Task: estimate the r2SCAN molecular dynamics result for the recoil ejection of SiF from the surface of H/Si(111) (initially one H atop each surface Si) with 0.9 × 10¹⁴ cm⁻² of added HF (SiF group with 3 Si–Si bonds to the solid and its Si at 1.63 Å below the outermost atom, launched as a whole with 9.024 eV along the outward normal, 1.15 nm² surface cell, T = 0 K, single trajectory).
Answer: force pulling the SiF fragment back toward the surface at 8.76 fs 3.05 eV/Å, force pulling the SiF fragment back toward the surface at 17.76 fs 4.54 eV/Å, force pulling the SiF fragment back toward the surface at 29.76 fs 4.34 eV/Å, force pulling the SiF fragment back toward the surface at 43.26 fs 2.96 eV/Å, force pulling the SiF fragment back toward the surface at 62.76 fs 1.12 eV/Å and force pulling the SiF fragment back toward the surface at 88.26 fs 0.90 eV/Å